Simulation summary

non-crystalline Ga-Zn oxide of metal composition Ga:Zn = 1:5, O vacancy (charge +1; the missing O was bonded to 4 Zn; nearest metals Zn at 2.0 Å, Zn at 2.0 Å, Zn at 2.1 Å, Zn at 2.2 Å and Zn at 2.8 Å) by DFT (r2SCAN) (remark: not checked against measurements; a learned potential made the glass; it may ionize in a larger cell; this form is never the stable one in HSE06) => standard deviation of the whole ESR pattern from In, Ga and H hyperfine splittings 2.9 mT, standard deviation of the whole ESR pattern from In, Ga and H hyperfine splittings (without the nucleus that adds most) 1.4 mT, participation ratio of the spin (as a share of a cell of about 150 atoms) 0.166
W [Im3̄m, #229], migration of a substitutional Ge impurity atom into a neighboring V_W, jump vector (0.5, 0.5, 0.5) in fractional coordinates, jump length 2.74 Å by DFT-PBEsol (remark: not checked against measurements) => energy barrier 0.15 eV